Calculated properties

According to r²SCAN, KRhTe2 (space group R-3m) has a volume per atom of 28 Å^3/atom. According to rVV10, ScGeSe₃ (space group R3̄, no. 148) has an enthalpy of formation of -0.9 eV per atom. At the LDA+U level, CoPSe (space group P213) (remark: doubtful) shows an εs of 25. At the LDA level, BaSrCa2O8 (space group C2/m) (remark: doubtful) shows an average electron effective mass of 0.82 m_e. At the HSE06 level, ZnCuIrZr (space group I4̄m2, no. 119) (on the lattice of ZrIrPtZn) shows a density of states N(E) averaged over approximately EF ± 0.2 eV of 0.463 states/eV per atom and an avg. Fermi velocity vF of 3.692 10⁵ m/s. According to rSCAN, ScAuAg2 (space group I4/mmm) has a density of states N(E) averaged over approximately EF ± 0.2 eV of 0.377 states/eV per atom and an avg. Fermi velocity vF of 5.764 10⁵ m/s. According to r²SCAN, C15 ZrCo2 (space group Fd-3m) (+0.8% uniaxial strain along [001]) has a ρλ product along [001] of 8.214 10⁻¹⁶ Ω m², an energy difference ΔE with respect to the unstrained lattice of 0.584 meV per atom and a σ_uniaxial (tensile > 0) of 1.695 GPa. According to HSE06, antiperovskite InCo₃N has a volume per atom of 11 Å^3/atom.